DFT results

With r²SCAN, we obtain for an O atom (bonded to 2 In and 1 Ga; to 3 In and 1 Ga without the defect; 3.30 Å from the defect) at interstitial H (charge -1; as a hydroxyl; nearest metals Zn at 2.4 Å, Ga at 2.7 Å, In at 2.8 Å, In at 2.9 Å and Zn at 3.3 Å) in amorphous InGaZnO4 (remark: such values missed their lab check; a learned potential made the glass; metals trap two of the electrons, and in HSE06 such forms are almost never as stable as charge +1; includes a lasting rearrangement of the glass) a C_Q (e²qQ/h) of ¹⁷O of 4.14 MHz and an electric-field-gradient (EFG) asymmetry η of 0.29.